We ran LDA on a Br_Te center in S2 Te2 V1 W1 (space group P-6m2) (1 of 8 replaced) (remark: doubtful: it includes the strain energy of another functional's geometry) and found that its substitution energy is -1.91 eV.

We ran PW91 on a P_Ge center in Ge1 Si7 (space group P-43m) (1 of 4 replaced) and found that its substitution energy is 0.19 eV.

We ran PBE on an Al_Ga center in CuAu-I-type Ga2SbAs (1 of 16 replaced) and found that its substitution energy is -0.12 eV.

We ran PBE on As substituting for Ge (site 2 of 2) in Hf6Ni16Ge7 (space group Fm-3m) (1 in 7) (remark: doubtful: it includes the strain energy of another functional's geometry) and found that its substitution energy is 0.00 eV.

We ran MACE-MPA-0 (machine-learned potential) on a Cl_O center (site 2 of 3) in Ir3 O8 Rh1 (space group Cmmm) (1 of 16 replaced) and found that its substitution energy is 2.36 eV.

We ran r²SCAN+D3(BJ)-ATM on a Bi_Si center in O7 Sc1 Si2 Y1 (space group C2) (1 of 6 replaced) (remark: doubtful: it includes the strain energy of another functional's geometry) and found that its substitution energy is 8.35 eV.

When a Ti_Bi center in a sheet of Bi1 Sb1 Se1 Te2 (1 of 4 replaced) is calculated with PBE (remark: doubtful), the substitution energy is -1.03 eV.

When a Ta_Zr center (site 2 of 2) in Ge1 O8 Si1 Zr2 (space group I-4) (1 of 4 replaced) is calculated with PBEsol (remark: doubtful: it includes the strain energy of another functional's geometry), the substitution energy is 3.43 eV.

When a Ge_Si center (site 5 of 7) in Co1 Mo1 Ni3 Si7 (space group R3m) (1 of 21 replaced) is calculated with r2SCAN, the substitution energy is 0.57 eV.

When vanadium on the Mo site in C15 ZrMo2 (space group Fd-3m) (1 of 16 replaced) is calculated with PET-OMat-S (machine-learned potential), the substitution energy is -0.03 eV.

We ran PET-MAD-S 1.6 (machine-learned potential) on a Si_Al center in Al1 Ga3 O6 (space group R3) (1 of 4 replaced) and found that its substitution energy is 1.58 eV.

We ran r2SCAN on a Sb_Pb center in Cd1 Pb1 Te2 (space group R-3m) (1 of 7 replaced) (remark: doubtful: it includes the strain energy of another functional's geometry) and found that its substitution energy is 1.16 eV.